Simulation summary

Task: estimate the r2SCAN meta-GGA result for CaEr6Rh2Po2 (Imm2, no. 44).
Answer: density 9.19 g/cm³, energy above competing phases 77 meV/atom and states at Fermi level 0.61 per eV per atom

Task: estimate the r2SCAN+U result for CdMnO3 (R-3).
Answer: density 6.34 g/cm³

Task: estimate the r2SCAN+rVV10 result for CuZr3S6 (P-31m, no. 162) (non-spin-polarized).
Answer: density 4.41 g/cm³, cohesive energy 5.64 eV/atom and states at Fermi level 0.30 per eV per atom

Q: What does r2SCAN+rVV10 give for TlCl2 (P4/nbm, no. 125)?
A: The density is 5.01 g/cm³, the energy above competing phases is 13 meV/atom and the cohesive energy is 2.70 eV/atom.
In experiments on TlCl2 (scheelite type, I41/a), the density is 4.64 g/cm³.

Q: What does DFT (PBEsol) give for Ag2Re4O13 (P2/m, no. 10)?
A: The density is 7.70 g/cm³ and the states at Fermi level is 0.30 per eV per atom.

Task: estimate the r2SCAN meta-GGA result for LuRhSn (Pnma).
Answer: density 10.84 g/cm³, energy above competing phases 24 meV/atom, cohesive energy 5.24 eV/atom and states at Fermi level 0.45 per eV per atom

Q: What does r2SCAN meta-GGA give for KFeZnP2 (Cccm)?
A: The density is 3.57 g/cm³, the energy above competing phases is 41 meV/atom and the cohesive energy is 3.25 eV/atom.

Task: estimate the r2SCAN meta-GGA result for Co2BeSi2 (P-3m1, no. 164).
Answer: density 5.59 g/cm³, energy above competing phases 33 meV/atom, cohesive energy 4.91 eV/atom and states at Fermi level 0.46 per eV per atom